Computed values

tetragonal BaSrCa4P2As2 (I4mm); MS2; mean atomic volume 35 Å³/atom
orthorhombic BeZn3TeS3 (Imm2), 42% unlike-species pairs, Cm ordering; HSE06; lowest photon energy hν with α ≥ 10 μm⁻¹ 4.134 eV; reflectivity at 589 nm 18.59 %; refractive index at 589 nm 2.516; Im(ñ) at 589 nm 0.000; refractive index at 193 nm 3.327; Im(ñ) at 193 nm 2.046
hexagonal In2HfC (P6_3/mmc); PET-OMAD-S (machine-learned potential) (remark: doubtful: it relaxed to a cell whose proportions differ from the given one's by over 8%); Voigt–Reuss–Hill shear modulus 46.01 GPa; aggregate Young's modulus Y (VRH) 119.5 GPa; elastic stiffness coefficient c11 152.9 GPa; elastic stiffness coefficient c12 70.58 GPa; elastic stiffness coefficient c13 66.55 GPa; elastic stiffness coefficient c33 178.8 GPa
rhombohedral Sc2MoS (R-3m); GGA-PBEsol (remark: without LO-TO splitting); maximum zone-center phonon frequency (no LO-TO splitting) 344 cm⁻¹